DFT results

When the reaction SiHCl(g) → SiHCl* (addition to dangling bonds; one Si atom bonds to the bare site) at a bare Si atom at a step's edge on otherwise H-passivated 4H-SiC(000-1) surface with bilayer-high steps (H* on an Si next to the site, 2.62 nm² cell) is calculated with RPBE//r2SCAN+rVV10 (remark: not checked against measurements), the ΔE_rxn from the separated reactants to the product is -1.55 eV.